Compound; Space group; System; Functional; Remark; Result
wurtzite ZnO; P63mc; Ag on Zn's site next to N on O's site, charge 0, spin 1, about C1 symmetry, nucleus: Ag with 1 N at 2.02 Å and 3 O at 2.15 to 2.25 Å, part of the defect, 2.02 Å from the atom with the most spin; HSE06; the ground state is unsure; "spin-up minus spin-down electron count in the atom's Voronoi cell 0.436 electrons; local s-channel spin population (PAW-sphere projection) 0.001 electrons; spin-up minus spin-down p occupation in the atom's PAW sphere 0.015 electrons; atomic d spin population ρd (PAW sphere) 0.388 electrons; f-projected spin magnetization within the atom's PAW sphere 0.002 electrons"
baddeleyite-type HfO₂; -; niobium–silicon complex (Nb_Hf–Si_Hf), charge -2, spin 1/2, about C1 symmetry, nucleus: Hf with 7 O at 2.04 to 2.23 Å, 5.21 Å from the atom with the most spin; PBEsol on HSE06 geometries; may be spin-contaminated; spin-up minus spin-down electron count in the atom's Voronoi cell -0.010 electrons
Ge; -; silicon–hydrogen complex (Si_Ge–Hᵢ), at the measured lattice, charge 0, spin 1/2, about C3v symmetry, nucleus: Si with 1 H at 1.59 Å and 3 Ge at 2.37 to 2.38 Å, part of the defect, 3.32 Å from the atom with the most spin; r²SCAN on HSE06 geometries; "this charge is never the stable one; probably depends on the cell's size"; spin-up minus spin-down electron count in the atom's Voronoi cell 0.141 electrons
Si; -; indium–platinum complex (In_Si–Pt_Si), charge 0, spin 1/2, about Cs symmetry, nucleus: Si with 1 Pt at 2.32 Å and 3 Si at 2.34 to 2.39 Å, 4.02 Å from the atom with the most spin, mean of 2 alike; HSE06; -; "spin-up minus spin-down electron count in the atom's Voronoi cell 0.068 electrons; local s-channel spin population (PAW-sphere projection) 0.003 electrons; spin-up minus spin-down p occupation in the atom's PAW sphere 0.018 electrons; atomic d spin population ρd (PAW sphere) 0.004 electrons"
MgO; -; sodium–titanium complex (Na_Mg–Ti_Mg), charge 0, spin 1/2, about Cs symmetry, nucleus: Ti with 6 O at 1.98 to 2.12 Å, part of the defect and with the most spin; DD-PBE0 on HSE06 geometries; -; spin-up minus spin-down electron count in the atom's Voronoi cell 0.895 electrons
β-Si₃N₄; -; scandium atom occupying a silicon lattice site, charge 0, spin 1/2, about Cs symmetry, nucleus: Si with 4 N at 1.71 to 1.74 Å, 1.74 Å from the atom with the most spin, the higher in isotropic coupling's size of 2 such; r²SCAN on HSE06 geometries; -; spin-up minus spin-down electron count in the atom's Voronoi cell -0.003 electrons
m-ZrO₂; -; yttrium atom occupying a zirconium lattice site, charge +1, spin 1, about C1 symmetry, nucleus: Y with 7 O at 2.17 to 2.37 Å, part of the defect, 2.37 Å from the atom with the most spin; HSE06; a lower, rearranged state exists; "spin-up minus spin-down electron count in the atom's Voronoi cell -0.006 electrons; local s-channel spin population (PAW-sphere projection) -0.001 electrons; spin-up minus spin-down p occupation in the atom's PAW sphere -0.004 electrons; atomic d spin population ρd (PAW sphere) -0.009 electrons; f-projected spin magnetization within the atom's PAW sphere 0.001 electrons"
cubic Y2O3; Ia-3; Si on Y's site next to a vacancy of O, charge +2, spin 1/2, on the Y site with 6 O at a mean 2.28 Å, about C1 symmetry, nucleus: Y with 5 O at 2.19 to 2.46 Å, with the most spin; r²SCAN on HSE06 geometries; -; spin-up minus spin-down electron count in the atom's Voronoi cell 0.230 electrons